Formula; Space group; Method; Shear modulus of elasticity [GPa]; Tensile modulus [GPa]
BiPd2Li; Fm-3m; r²SCAN; 17; 47
In2Ca2O5; Pnma; r²SCAN; 46; 122
Y7LaO12; C2/c; r²SCAN; 62; 163
In5Rh6Mn; Cmmm; r²SCAN; 73; 192
NiV2O6; P-1; r2SCAN+U; 61; 154
GaLaTe2; P2_1/m; r2SCAN+rVV10; 33; 81
Ba2Pd5Ge4; Cmce; r²SCAN; 33; 87
Cu48Sn15Sb; Fmm2; r²SCAN; 43; 114
Al2ScB6; Pbam; r²SCAN; 140; 339
Ba4LiSb3O12; Im-3m; r²SCAN; 79; 195
fluorite-type In2Au; -; r2SCAN+rVV10; 24; 66
InSb3F18; P-3c1; r²SCAN; 11; 25
Fe10O11; P-1; r2SCAN+U; 65; 172
Ni6ZnSb; P-6m2; r²SCAN; 76; 200
Mo4IrTi3Cu24Se32; Cm; r²SCAN; 17; 44
Sr5GeSb2; Pnma; r2SCAN+rVV10; 21; 52
Gd2Cu; I4/mmm; r²SCAN; 30; 76
CoTmSi; P4/nmm; r²SCAN; 70; 171
Ni7Ta; P-6m2; r²SCAN; 84; 225
Ca2Rh12Si7; P-6; r²SCAN; 78; 207
Ta5Sb4; I4/m; r²SCAN; 58; 148
Zn3Pt2Gd; P6/mmm; r²SCAN; 53; 141
GaPtBa2; Amm2; r2SCAN+rVV10; 10; 26
Al3MgCa; I-4m2; r²SCAN; 41; 98
Ag8LaTe6; R-3; r2SCAN+rVV10; 13; 34
AlVNi2; Fm-3m; PBEsol; 59; 162
FeMn3; P4/mmm; r²SCAN; 78; 189
Y2LuO2Se2Br; I4mm; r²SCAN; 36; 92
TaLiSiO5; P2_1/c; r²SCAN; 66; 171
ZnCu3Mg2; R-3m; r²SCAN; 44; 116
RuMoV2; Fm-3m; r2SCAN+rVV10; 127; 328
TaIn7Mg16Cu8Se32; P1; r2SCAN+rVV10; 18; 48